DFT results

With DFT (r2SCAN), we obtain for Sc3Mg3Rh2 (P-62m) a reflectivity for light of wavelength 450 nm of 50 %, a reflectivity for light of wavelength 550 nm of 56 %, a reflectivity for light of wavelength 633 nm of 59 % and a reflectivity for light of wavelength 650 nm of 60 %.

With DFT (r2SCAN), we obtain for Sc3Ni2CuZn3 (P-62m) a reflectivity for light of wavelength 450 nm of 56 %, a reflectivity for light of wavelength 550 nm of 58 %, a reflectivity for light of wavelength 633 nm of 54 % and a reflectivity for light of wavelength 650 nm of 54 %.

Calculations on Mg3PdPt2In3 (P-62m) with DFT (r2SCAN) yield a reflectivity for light of wavelength 450 nm of 53 %, a reflectivity for light of wavelength 550 nm of 74 %, a reflectivity for light of wavelength 633 nm of 76 % and a reflectivity for light of wavelength 650 nm of 76 %.

Calculations on CaNi4Si6 (I-42m) with DFT (r2SCAN) yield a reflectivity for light of wavelength 450 nm of 55 %, a reflectivity for light of wavelength 550 nm of 52 %, a reflectivity for light of wavelength 633 nm of 42 % and a reflectivity for light of wavelength 650 nm of 42 %.

With DFT (r2SCAN), we obtain for V2RuC (R-3m) a reflectivity for light of wavelength 450 nm of 61 %, a reflectivity for light of wavelength 550 nm of 63 %, a reflectivity for light of wavelength 633 nm of 64 % and a reflectivity for light of wavelength 650 nm of 65 %.

With DFT (r2SCAN), we obtain for Zr5Hg3 (P4/mmm) a reflectivity for light of wavelength 450 nm of 51 %, a reflectivity for light of wavelength 550 nm of 53 %, a reflectivity for light of wavelength 633 nm of 53 % and a reflectivity for light of wavelength 650 nm of 53 %.

Calculations on Pt2AgB (Cmcm) with DFT (r2SCAN) yield a reflectivity for light of wavelength 450 nm of 55 %, a reflectivity for light of wavelength 550 nm of 55 %, a reflectivity for light of wavelength 633 nm of 58 % and a reflectivity for light of wavelength 650 nm of 58 %.

Calculations on In2GaSn (P4/mmm) with DFT (r2SCAN) yield a reflectivity for light of wavelength 450 nm of 88 %, a reflectivity for light of wavelength 550 nm of 89 %, a reflectivity for light of wavelength 633 nm of 88 % and a reflectivity for light of wavelength 650 nm of 87 %.

Calculations on Cu3Ga4 (C2/m) with DFT (r2SCAN) yield a reflectivity for light of wavelength 450 nm of 75 %, a reflectivity for light of wavelength 550 nm of 72 %, a reflectivity for light of wavelength 633 nm of 69 % and a reflectivity for light of wavelength 650 nm of 69 %.

Calculations on YScSe2 (R-3m) with DFT (r2SCAN) yield a reflectivity for light of wavelength 450 nm of 12 %, a reflectivity for light of wavelength 550 nm of 47 %, a reflectivity for light of wavelength 633 nm of 67 % and a reflectivity for light of wavelength 650 nm of 70 %.

Calculations on Sc4Ni2RuIn (R-3m) with DFT (r2SCAN) yield a reflectivity for light of wavelength 450 nm of 44 %, a reflectivity for light of wavelength 550 nm of 44 %, a reflectivity for light of wavelength 633 nm of 38 % and a reflectivity for light of wavelength 650 nm of 38 %.

With DFT (r2SCAN), we obtain for Hf6SnC (R-3) a reflectivity for light of wavelength 450 nm of 46 %, a reflectivity for light of wavelength 550 nm of 48 %, a reflectivity for light of wavelength 633 nm of 52 % and a reflectivity for light of wavelength 650 nm of 51 %.

With DFT (r2SCAN), we obtain for Sr3Pd6Ga2 (Im-3m) a reflectivity for light of wavelength 450 nm of 43 %, a reflectivity for light of wavelength 550 nm of 47 %, a reflectivity for light of wavelength 633 nm of 57 % and a reflectivity for light of wavelength 650 nm of 57 %.

Calculations on Hf3NbC4 (R-3m) with DFT (r2SCAN) yield a reflectivity for light of wavelength 450 nm of 39 %, a reflectivity for light of wavelength 550 nm of 40 %, a reflectivity for light of wavelength 633 nm of 40 % and a reflectivity for light of wavelength 650 nm of 39 %.

Calculations on Fe4Ir2AlSi (P-4m2) with DFT (r2SCAN) yield a reflectivity for light of wavelength 450 nm of 48 %, a reflectivity for light of wavelength 550 nm of 61 %, a reflectivity for light of wavelength 633 nm of 62 % and a reflectivity for light of wavelength 650 nm of 61 %.

With DFT (r2SCAN), we obtain for Ca3Pd2Cu7 (R-3m) a reflectivity for light of wavelength 450 nm of 51 %, a reflectivity for light of wavelength 550 nm of 54 %, a reflectivity for light of wavelength 633 nm of 60 % and a reflectivity for light of wavelength 650 nm of 61 %.

Calculations on CoPd6Cu (Fm-3m) with DFT (r2SCAN) yield a reflectivity for light of wavelength 450 nm of 63 %, a reflectivity for light of wavelength 550 nm of 67 %, a reflectivity for light of wavelength 633 nm of 70 % and a reflectivity for light of wavelength 650 nm of 71 %.

Calculations on ScZrSb2 (R-3m) with r²SCAN+rVV10 yield a reflectivity for light of wavelength 450 nm of 43 %, a reflectivity for light of wavelength 550 nm of 41 %, a reflectivity for light of wavelength 633 nm of 44 % and a reflectivity for light of wavelength 650 nm of 43 %.

Calculations on ScMgZr (P4/nmm) with DFT (r2SCAN) yield a reflectivity for light of wavelength 450 nm of 56 %, a reflectivity for light of wavelength 550 nm of 60 %, a reflectivity for light of wavelength 633 nm of 59 % and a reflectivity for light of wavelength 650 nm of 59 %.

Calculations on BaIr2Al5 (Immm) with DFT (r2SCAN) yield a reflectivity for light of wavelength 450 nm of 37 %, a reflectivity for light of wavelength 550 nm of 42 %, a reflectivity for light of wavelength 633 nm of 53 % and a reflectivity for light of wavelength 650 nm of 54 %.

With DFT (r2SCAN), we obtain for Mg3Ni2Ge (Fd-3m) a reflectivity for light of wavelength 450 nm of 59 %, a reflectivity for light of wavelength 550 nm of 62 %, a reflectivity for light of wavelength 633 nm of 66 % and a reflectivity for light of wavelength 650 nm of 67 %.

With DFT (r2SCAN), we obtain for La6Ga2N (C2/m) a reflectivity for light of wavelength 450 nm of 56 %, a reflectivity for light of wavelength 550 nm of 56 %, a reflectivity for light of wavelength 633 nm of 56 % and a reflectivity for light of wavelength 650 nm of 57 %.

Calculations on ZrGa2-type TiAl2 with DFT (r2SCAN) yield a reflectivity for light of wavelength 450 nm of 48 %, a reflectivity for light of wavelength 550 nm of 56 %, a reflectivity for light of wavelength 633 nm of 57 % and a reflectivity for light of wavelength 650 nm of 57 %.

With DFT (r2SCAN), we obtain for NiRhZnIn (Pmmm) a reflectivity for light of wavelength 450 nm of 45 %, a reflectivity for light of wavelength 550 nm of 55 %, a reflectivity for light of wavelength 633 nm of 57 % and a reflectivity for light of wavelength 650 nm of 57 %.